DFT results

## Ca3LaCo4N4 (P-42m, tetragonal)
r2SCAN results
volume: 15.3 Å³ per atom